r2SCAN+rVV10//rev-vdW-DF2 predicts that the splitting of surface-bound HCOOH into surface-bound CHOH and one oxygen adatom on iridium (211) precovered with methylcyclopentadienyl at an areal density of 1.6 nm⁻² (1.82 nm² surface supercell) (remark: the same calculation in rev-vdW-DF2 missed its lab check on clean surfaces' barriers; any barrier to entering the layer is left out) has an apparent activation energy relative to the gas-phase reactant of -0.71 eV.

rev-vdW-DF2 gives the reaction Ru(acac)3* → Ru(acac)2* + acac* on Ru(10-15) precovered with 5.9 CO per nm² (1.69 nm² cell, acac: acetylacetonate) (remark: this method missed its lab check on clean surfaces' barriers; any barrier to entering the layer is left out) an apparent activation energy relative to the gas-phase reactant of -3.88 eV.

optB88-vdW//rev-vdW-DF2 predicts that O2_ads → 2 O_ads on Rh(211) (preadsorbed acac, 1.7 nm⁻²) (1.78 nm² cell, acac: acetylacetonate) (remark: the same calculation in rev-vdW-DF2 missed its lab check on clean surfaces' barriers; any barrier to entering the layer is left out) has an apparent activation energy relative to the gas-phase reactant of -2.15 eV.

optB88-vdW//rev-vdW-DF2 gives the bond-breaking step MoCl4* → MoCl3* + Cl* on boron-precovered molybdenum (321), 16.2 B nm⁻² (1.11 nm² surface supercell) (remark: the same calculation in rev-vdW-DF2 missed its lab check on clean surfaces' barriers; the search may have missed a lower arrangement of the layer) an apparent activation energy relative to the gas-phase reactant of -3.63 eV and a transition-state energy relative to that on the clean surface, both referenced to the gas phase of 2.20 eV.